First-principles data

## monolayer WS2 supported by a polar CuGaP2Se6 monolayer, 2×2 on 1×1 cells, the polar layer strained to fit, as the polar layer's dipole switches from away from WS2 to toward it
HSE06-D3(BJ) on r²SCAN+rVV10 geometries results
remark: not checked against measurements
change in the electrostatic potential step (vacuum above minus below): 0.683 V